Calculated properties

polar orthorhombic hafnium(IV) oxide (No. 29), (C_O–Sc_Hf) defect complex, charge +3, at a 3-fold site of O, C1 symmetry, local vibrational mode: the 3rd highest of 3; r2SCAN (remark: its lab check passed, but had no case like this; may lie within the host's longitudinal optical band); isotope shift of the harmonic wavenumber (¹³C in place of ¹²C at the defect's C) -4.7 cm-1
amorphous In-Zn oxide (In:Zn = 1:1), Zn atom (bonded to 4 O; 3.42 Å from the defect) at an O vacancy holding two H (charge 0; as two H on metals; the missing O was bonded to 3 In; nearest metals In at 1.9 Å, In at 2.3 Å, In at 2.4 Å, Zn at 3.2 Å and Zn at 3.3 Å); LAK on r2SCAN geometries (remark: such values missed their lab check; a learned potential made the glass; includes a lasting rearrangement of the glass); quadrupole coupling C_Q of ⁶⁷Zn 13.9 MHz
otherwise clean pseudomorphic Si0.5Ge0.5(001)-2×1 on Si (−2.0% in-plane strain), reaction SiHCl* → SiCl* + H* (decomposition of an adsorbed fragment; the group's H moves to a surface Ge atom that is bonded to its site) bridging neighbouring atoms of two dimers in one row (Si and Si), cell cross-section 2.36 nm² parallel to the surface; RPBE//r2SCAN+rVV10 (remark: r2SCAN+rVV10 missed its lab check on barriers; one random arrangement of the alloy; the reference surface relaxed to a lower form); activation barrier 0.87 eV; reverse barrier 0.67 eV
zircon-type hafnium(IV) silicate, (La_Hf–P_Si) defect complex, charge +1, spin 1/2, about C2v symmetry, nucleus: O with 1 Si at 1.61 Å and 2 Hf at 2.09 to 2.34 Å, 4.18 Å from the atom with the most spin, mean of 2 alike; PBEsol on HSE06 geometries (remark: not a gapped ground state in this method); isotropic ¹⁷O hyperfine coupling a -3.17 MHz; axial ¹⁷O hyperfine coupling b (A∥ = a + 2b) -6.30 MHz; quadrupole coupling eQVzz/h of ¹⁷O 2.57 MHz; net spin on the atom (in its Voronoi cell) 0.046 electrons
molybdenum (Mo) (No. 229), interstitial-substitutional C-F pair, with F replacing Mo and displaced from the ideal lattice site,, 108-site cell, pair separation 2.51 Å, no common host neighbours, C with 5 and F with 5 Mo neighbours; RPBE on rescaled r2SCAN geometries (remark: not checked against measurements; may include binding to the vacancy beside F; the interaction reaches far, so further shells and periodic images may matter); binding energy (positive if they attract) 1.336 eV
hexagonal La2O3 (P-3m1), Y on La's site next to a vacancy of O, in its lowest form at each charge; HSE06 (remark: the supercell may bias an open shell's anisotropy; not checked against measurements); slope of the formation energy with tensile biaxial strain in the (001) plane (charge +1, Fermi level at the valence band top) 16 meV/%; slope of the formation energy with tensile strain under uniaxial stress along [100] (charge +1, Fermi level at the valence band top, minimum over orientations) -1 meV/%; slope of the formation energy with tensile strain under uniaxial stress along [100] (charge +1, Fermi level at the valence band top, maximum over orientations) 11 meV/%
MgO (Fm-3m), Al on Mg's site next to interstitial H, charge +1, spin 1/2, about Cs symmetry, nucleus: O with 1 Al at 1.89 Å, 1 H at 1.98 Å and 5 Mg at 2.07 to 2.43 Å, 1.98 Å from the atom with the most spin; HSE06 (remark: this charge is never the stable one); principal ¹⁷O hyperfine value (smallest in size) -70.5 MHz; principal ¹⁷O hyperfine value (middle in size) -70.6 MHz; principal ¹⁷O hyperfine value (largest in size) -121 MHz; core-polarization part of the isotropic ¹⁷O hyperfine coupling 12.9 MHz
Mg3CdTe4 (No. 215), K_Cd, atomically ordered alloy; HSE06 (remark: a lower state may be missing; a charge may not be stable; a further charge may be stable; not checked against measurements); highest stable charge 1 e
dissociation of adsorbed AlCl3 into adsorbed AlCl2 and Cl on the Ti-covered, Al-terminated Al3Ti(110) surface (17.9 Ti nm⁻²), 1.4 nm² of surface per periodic cell; RPBE//rev-vdW-DF2 (remark: the surface itself rearranges; the program warned about an electronic state; an adsorbed state may be short-lived; it may split as it lands); activation barrier from the adsorbed reactant 0.10 eV
am-SiO2 with a surface OH concentration of 4.1 per nm², N atom (in a molecule with no bond to the surface; bonded to 2 H and C; accepting an H bond from O, donating 2 H bonds to O) of intact adsorbed tBuNH2, adsorption density 0.69 nm⁻²; r2SCAN ΔSCF on r2SCAN+rVV10 geometries (remark: not checked against measurements; one small patch, and a learned potential made the glass; the surface is metastable, as it has a lower form; at best metastable, as a reacted form is lower); core-level N 1s binding-energy shift (relative to N bonded to 2 H and C in gaseous tBuNH2) 0.28 eV; initial-state part of the N 1s shift (relative to N bonded to 2 H and C in gaseous tBuNH2) 1.37 eV; final-state (screening) part of the N 1s shift (relative to N bonded to 2 H and C in gaseous tBuNH2) -1.09 eV
amorphous indium gallium oxide with an atomic In:Ga ratio of 2:1, In atom (bonded to 6 O; to 7 O without the defect; 2.38 Å from the defect) at an O vacancy (charge 0; the missing O was bonded to 2 In and 2 Ga; nearest metals Ga at 1.6 Å, In at 2.1 Å, Ga at 2.2 Å, In at 2.4 Å and Ga at 3.4 Å); r2SCAN (remark: such values missed their lab check, which had only other elements; a learned potential made the glass; the structure isn't a minimum in HSE06); quadrupole coupling C_Q of ¹¹⁵In -277 MHz; field-gradient asymmetry η 0.19
Ru(EtCp)2 adsorbed on bare cubic TaN(100), distorted, adsorbed as the whole molecule, 0.65 per square nanometre; r2SCAN+rVV10 (remark: a lower magnetic state wasn't used; partly dissociated, with a bond stretched by over 18%; the thin slab distorts; the surface is metastable, as it has a lower form; a bond of the surface opens); shortest bond from adsorbate C to surface Ta 2.27 Å; shortest bond from adsorbate Ru to surface Ta 2.28 Å; largest change in Ru-C bond length on adsorption 1.596 Å; largest change in C-C bond length on adsorption 0.094 Å; largest change in C-H bond length on adsorption 0.022 Å
the reaction Rh(EtCp)(chd)* + O* → Rh(cyclo[C(CHCH3)CHCHCHCH])(chd)* + OH* on Rh(211) precovered with 7.9 O per nm², 1.78 nm² cell, chd: 1,3-cyclohexadiene; RPBE//rev-vdW-DF2 (remark: the layer rearranges into a higher form than its reference, and a lower one may exist; the clean surface's cell may differ in width; it binds differently on the clean surface); energy of the transition state less that on the clean surface, both relative to the gas 2.08 eV
amorphous indium gallium zinc oxide with an atomic ratio of In:Ga:Zn = 1:2:1, Ga atom (neighbours O at 1.90, 1.92, 2.06 and 2.12 Å; H at 1.60 Å; nearest metal Zn at 2.86 Å; 1.6 Å from the defect) at interstitial H (charge -1; as H on metal; nearest metals Ga at 1.6 Å, In at 2.1 Å, Zn at 2.9 Å, Zn at 3.4 Å and Zn at 3.4 Å); LAK ΔSCF on r2SCAN geometries (remark: not checked against measurements; a learned potential made the glass; usually not the lowest form at this charge; includes a lasting rearrangement of the glass; without the cell's charged background, about 0.2 eV higher per unit of positive charge); core-level Ga 2p binding-energy shift (relative to its element's mean in the defect-free film) 0.14 eV
cubic dysprosium oxide, substitutional palladium on the dysprosium site, on the 8a site with 6 O neighbours at a mean 2.28 Å; DD-RSH-CAM; distance from the Pd atom to its nearest neighbour, O (charge +3) 1.96 Å; displacement of the Pd atom from the lattice site (charge +3) 0.09 Å; distance from the Pd atom to its nearest neighbour, O (charge +1) 2.03 Å; displacement of the Pd atom from the lattice site (charge +1) 0.00 Å; distance from the Pd atom to its nearest neighbour, O (charge 0) 2.07 Å; displacement of the Pd atom from the lattice site (charge 0) 0.00 Å
substitutional Ru on the Ni site of the Σ9(221)[1-10] symmetric tilt grain boundary in CsCl-type NiAl, solute coverage of 1.35 nm⁻²; LAK + Landauer transport (remark: the same calculation in r2SCAN missed its lab check on pure metals' clean boundaries; a lower structure may exist; the solute hardly binds there; the solute's site lies off the boundary plane; may not be converged); specific resistance added to the clean boundary's -0.030 fΩ m²; specific resistance 1.15 fΩ m²; mean electron reflection probability 54.9 %; Landauer conductance per area 0.4778 ×10¹⁵ S/m²
slab model of the orthorhombic Pca21 ZrO2 (001) surface (free-standing, 6 cation layers), P ∥ c, 1×2 lateral cell, 2 OH⁻ on the positive end and 2 H⁺ on the negative end, 1 Zr replaced by Nb and 1 O replaced by N per 53 Å² cell, dopants in cation layer 1 counted from the positive face; r2SCAN+rVV10 (remark: not checked against measurements; includes a lasting rearrangement of the host); mean change on doping in the bond vectors of cation layer 1 (counted from the polarization's positive face) 0.35 Å; mean change on doping in the bond vectors of cation layer 2 (counted from the polarization's positive face) 0.18 Å; mean change on doping in the bond vectors of cation layer 3 (counted from the polarization's positive face) 0.09 Å; mean change on doping in the bond vectors of cation layer 4 (counted from the polarization's positive face) 0.03 Å; mean change on doping in the bond vectors of cation layer 5 (counted from the polarization's positive face) 0.01 Å; mean change on doping in the bond vectors of cation layer 6 (counted from the polarization's positive face) 0.01 Å
H_i close to the Ge(001)–SiO2 boundary, 1.0 Å deep into amorphous SiO2 (interface 2), Q = +1 bonded to 1 O, Q = -1 bonded to 1 Ge, Fermi level at the Ge valence band maximum, with respect to H2 molecules; r2SCAN (remark: one site in one model; the H stays a proton, with its electrons on the stack's own atoms; not checked against measurements); formation energy (charge 0) 1.05 eV
titanium monosilicide (TiSi) (No. 62), interstitial Zn (Zn_i) diffusion, b < c < a; PBEsol on r2SCAN geometries (remark: not checked against measurements); migration barrier (along [010]) 2.10 eV; migration barrier (in all three dimensions) 2.49 eV; solution energy at the highest saddle (against bulk Zn) 5.72 eV
gas-phase reaction of Rh(hfac)(CO)2 with HI giving RhI(CO)2 and hexafluoroacetylacetone (enol form), Hhfac: hexafluoroacetylacetone (enol), hfac: hexafluoroacetylacetonate; transition-state theory with Eckart tunneling on PW6B95-D3(BJ)//ωB97X-D3(BJ) (remark: the same calculation in ωB97M-V missed its lab check on rates); log10 of the rate constant in cm³ molecule⁻¹ s⁻¹ (100 °C, high-pressure limit) -21.4; log10 of the rate constant in cm³ molecule⁻¹ s⁻¹ (200 °C, high-pressure limit) -19.5; log10 of the rate constant in cm³ molecule⁻¹ s⁻¹ (300 °C, high-pressure limit) -18.3; log10 of the rate constant in cm³ molecule⁻¹ s⁻¹ (400 °C, high-pressure limit) -17.4
aqueous oxidation of the Si-H bond of Si-H at a corner of a ten-atom cage cut from silicon and capped with H, as on a (111) face (a cluster model of silicon) by ClO⁻, multistep oxidation in 1 M etchant with 3 extra explicit solvent waters; r2SCAN-D4/SMD//B3LYP-D4 (remark: this method missed its lab check; the change with temperature is unreliable; only the oxidant's O transfer was searched, and its Cl transfer may be much faster); log10 of the Eyring rate per bond in s⁻¹ (80 °C, 1 mol/L of etchant) 3.1
wurtzite zinc monoxide, vanadium on the Zn site, charge +1, spin 1, about C3v symmetry, nucleus: Zn with 4 O at 1.96 to 2.02 Å, 3.26 Å from the atom with the most spin, mean of 3 alike; HSE06; quadrupole coupling eQVzz/h of ⁶⁷Zn 9.56 MHz; field-gradient asymmetry η 0.09; net spin on the atom (in its Voronoi cell) 0.002 electrons; net s spin on the atom (in its PAW sphere) 0.001 electrons; net p spin on the atom (in its PAW sphere) 0.001 electrons; net d spin on the atom (in its PAW sphere) 0.001 electrons
amorphous indium gallium zinc oxide with an atomic ratio of In:Ga:Zn = 2:1:2, O atom (bonded to 2 In and 2 Zn; 3.07 Å from the defect) at an O vacancy (charge +2; the missing O was bonded to 3 In and 1 Zn; nearest metals Zn at 2.0 Å, In at 2.2 Å, In at 2.6 Å, Zn at 2.8 Å and In at 3.2 Å); LAK on r2SCAN geometries (remark: such values missed their lab check; a learned potential made the glass); quadrupole coupling C_Q of ¹⁷O 1.96 MHz
In substituting for P near the pseudomorphic In0.5Ga0.5As/InP(001) interface, 8.1 Å into the InP from interface 1, at a site bonded to 4 In, Fermi level at the VBM of In0.5Ga0.5As, against tetragonal In and black P; HISS (remark: one site in one model; a hybrid's energy for a metal is a doubtful reference; not checked against measurements); formation energy (charge +1) 2.81 eV; formation energy (charge 0) 3.06 eV; formation energy (charge -1) 3.66 eV; formation energy (charge -2) 4.69 eV